DFT results

* Ga2CS (I-42d), -3.6% (100) biaxial strain: r²SCAN (remark: doubtful: two programs disagree under PBEsol) average volume per atom 15.1 Å³/atom
* SrPbMg2O2S2 (P3m1): rVV10 bulk modulus K 64 GPa
* Hg2GeSiAs4 (I-4), uniaxial [001] strain of +2%: HSE06 strain-induced change in total energy 1.748 meV/atom, uniaxial stress σ (positive in tension) 1.178 GPa
* VTi2SiC4 (P3m1): HSE06 average volume per atom 11.8 Å³/atom